First-principles data

Q: What does hybrid DFT (HSE06) give for Cl on O's site next to F on O's site in alpha-Al2O3 (space group R-3c) (remark: a lower state of Cl_O–F_O(+3) may be missing)?
A: The defect magnetic moment μ in the q = +3 state is 1 μB.

Task: estimate the hybrid DFT (HSE06) result for the Si_Zn-Na_Zn complex in B4 ZnO.
Answer: defect magnetic moment μ in the q = +1 state 0 μB

Task: estimate the hybrid DFT (HSE06) result for the Vac_Ge-P_Ge complex in α-Ge (remark: another spin is within 0.1 eV).
Answer: defect magnetic moment μ in the q = -1 state 0 μB

Task: estimate the hybrid DFT (HSE06) result for a vacancy of Si next to interstitial O in beta-Si3N4 (space group P63/m) (remark: v_Si–O_i(-1) can rearrange into a lower defect; v_Si–O_i can rearrange into a lower defect).
Answer: defect magnetic moment μ in the q = -1 state 1 μB

Task: estimate the hybrid DFT (HSE06) result for the F_i-O_F complex in cubic CaF2 (remark: O_F–F_i(+1) has rearranged away from the named sites).
Answer: defect magnetic moment μ in the q = +1 state 1 μB

Q: What does hybrid DFT (HSE06) give for Mg on Si's site next to interstitial F in 4H-SiC (space group P63mc) (remark: another spin is within 0.1 eV)?
A: The defect magnetic moment μ in the q = +1 state is 2 μB.

Task: estimate the hybrid DFT (HSE06) result for a Cl_Se center in sphalerite ZnSe.
Answer: defect magnetic moment μ in the q = +1 state 0 μB

Task: estimate the hybrid DFT (HSE06) result for the H_i-H_i complex in c-BAs.
Answer: defect magnetic moment μ in the q = 0 state 0 μB

Q: What does hybrid DFT (HSE06) give for the Se_S-Re_Mo complex in 2H-MoS2?
A: The defect magnetic moment μ in the q = +1 state is 0 μB, the defect magnetic moment μ in the q = 0 state is 1 μB and the defect magnetic moment μ in the q = -1 state is 0 μB.

Q: What does hybrid DFT (HSE06) give for the Mg_Hf-Al_Hf complex in ZrHfO4 (space group Pc) (atomically ordered alloy) (remark: the host may rearrange around Al_Hf–Mg_Hf(-1))?
A: The defect magnetic moment μ in the q = -1 state is 0 μB.

Task: estimate the hybrid DFT (HSE06) result for In on Ga's site next to a vacancy of Ga in beta-Ga2O3 (space group C2/m) (remark: In_Ga–v_Ga(+1) can rearrange into a lower defect; In_Ga–v_Ga can rearrange into a lower defect; the host may rearrange around In_Ga–v_Ga(+1); another spin is within 0.1 eV).
Answer: defect magnetic moment μ in the q = +1 state 0 μB

Task: estimate the hybrid DFT (HSE06) result for the Sb_Si-Pt_Si complex in diamond cubic Si.
Answer: defect magnetic moment μ in the q = +1 state 0 μB and defect magnetic moment μ in the q = 0 state 1 μB

Task: estimate the hybrid DFT (HSE06) result for Cl on O's site next to Cl on O's site in Cu2O (space group Pn-3m).
Answer: defect magnetic moment μ in the q = +2 state 0 μB, defect magnetic moment μ in the q = +1 state 1 μB, defect magnetic moment μ in the q = 0 state 0 μB, defect magnetic moment μ in the q = -1 state 1 μB and defect magnetic moment μ in the q = -2 state 0 μB

Task: estimate the hybrid DFT (HSE06) result for Hf on Si's site next to Mg on Si's site in alpha-quartz SiO2 (space group P3221) (remark: the host may rearrange around Hf_Si–Mg_Si(0)).
Answer: defect magnetic moment μ in the q = 0 state 0 μB

Task: estimate the hybrid DFT (HSE06) result for the Vac_Ga-Li_Zn complex in ZnGaInO4 (space group P2/m) (atomically ordered alloy) (remark: Li_Zn–v_Ga(0) can rearrange into a lower defect; Li_Zn–v_Ga can rearrange into a lower defect).
Answer: defect magnetic moment μ in the q = 0 state 2 μB

Q: What does hybrid DFT (HSE06) give for the Zn_Al-Ti_Al complex in 2H-AlN?
A: The defect magnetic moment μ in the q = +1 state is 1 μB, the defect magnetic moment μ in the q = 0 state is 0 μB and the defect magnetic moment μ in the q = -1 state is 1 μB.

Task: estimate the hybrid DFT (HSE06) result for the Vac_O-Si_Hf complex in monoclinic HfO2 (remark: some electrons of Si_Hf–v_O(-4) may be the host's own).
Answer: defect magnetic moment μ in the q = -4 state 0 μB

Q: What does hybrid DFT (HSE06) give for the Y_La-N_O complex in hexagonal La2O3 (remark: the host may rearrange around N_O–Y_La(+5); N_O–Y_La(+5) may not be converged)?
A: The defect magnetic moment μ in the q = +5 state is 0 μB.

Task: estimate the hybrid DFT (HSE06) result for a Vac_W center in 2H-WS2 (space group P63/mmc).
Answer: defect magnetic moment μ in the q = 0 state 0 μB and defect magnetic moment μ in the q = -1 state 1 μB

Task: estimate the hybrid DFT (HSE06) result for the Sn_In-Sn_In complex in zinc-blende InP (space group F-43m).
Answer: defect magnetic moment μ in the q = +2 state 0 μB

Q: What does hybrid DFT (HSE06) give for the Vac_La-Si_Al complex in rhombohedral AlLaO3 (space group R-3c)?
A: The defect magnetic moment μ in the q = -1 state is 1 μB and the defect magnetic moment μ in the q = -2 state is 0 μB.

Q: What does hybrid DFT (HSE06) give for the H_i-W_In complex in bixbyite In2O3?
A: The defect magnetic moment μ in the q = +4 state is 0 μB and the defect magnetic moment μ in the q = +3 state is 1 μB.

Q: What does hybrid DFT (HSE06) give for the P_N-Be_Ga complex in wurtzite GaN (space group P63mc) (remark: Be_Ga–P_N can rearrange into a lower defect)?
A: The defect magnetic moment μ in the q = +1 state is 0 μB, the defect magnetic moment μ in the q = 0 state is 1 μB and the defect magnetic moment μ in the q = -1 state is 0 μB.

Q: What does hybrid DFT (HSE06) give for a Vac_Ti center in rutile TiO2 (space group P42/mnm) (remark: sensitive to the host's soft mode)?
A: The defect magnetic moment μ in the q = -4 state is 0 μB.

Q: What does hybrid DFT (HSE06) give for B on Mg's site next to Ti on Mg's site in MgO (space group Fm-3m) (remark: B_Mg–Ti_Mg(-3) can rearrange into a lower defect; B_Mg–Ti_Mg(-3) has rearranged away from the named sites; the host may rearrange around B_Mg–Ti_Mg(-3); some electrons of B_Mg–Ti_Mg(-3) may be the host's own; B_Mg–Ti_Mg can rearrange into a lower defect)?
A: The defect magnetic moment μ in the q = -3 state is 0 μB.

Task: estimate the hybrid DFT (HSE06) result for Sr vacancy in tetragonal SrTiO3 (space group I4/mcm) (remark: sensitive to the host's soft mode; the perfect host can distort, which the reference lacks; the host may rearrange around v_Sr(0)).
Answer: defect magnetic moment μ in the q = 0 state 0 μB

Task: estimate the hybrid DFT (HSE06) result for a P_Ge center in hexagonal GeO2 (remark: the host may rearrange around P_Ge(-1)).
Answer: defect magnetic moment μ in the q = -1 state 0 μB

Task: estimate the hybrid DFT (HSE06) result for the Si_Sc-Si_Sc complex in bixbyite Sc2O3 (remark: the host may rearrange around Si_Sc–Si_Sc(+4)).
Answer: defect magnetic moment μ in the q = +4 state 2 μB

Task: estimate the hybrid DFT (HSE06) result for the Si_Hf-Al_Si complex in HfSiO4 (space group I41/amd) (remark: Al_Si–Si_Hf can rearrange into a lower defect).
Answer: defect magnetic moment μ in the q = 0 state 1 μB, defect magnetic moment μ in the q = -1 state 0 μB, defect magnetic moment μ in the q = -2 state 1 μB and defect magnetic moment μ in the q = -3 state 0 μB

Task: estimate the hybrid DFT (HSE06) result for Al on Zr's site next to Sc on Zr's site in monoclinic ZrO2 (space group P21/c) (remark: the host may rearrange around Al_Zr–Sc_Zr(0)).
Answer: defect magnetic moment μ in the q = 0 state 0 μB

Task: estimate the hybrid DFT (HSE06) result for the S_As-Cu_Ga complex in zinc-blende GaAs.
Answer: defect magnetic moment μ in the q = 0 state 1 μB and defect magnetic moment μ in the q = -1 state 0 μB

Q: What does hybrid DFT (HSE06) give for the O_i-B_Ge complex in zinc-blende SiGe (space group F-43m) (atomically ordered alloy)?
A: The defect magnetic moment μ in the q = -1 state is 0 μB.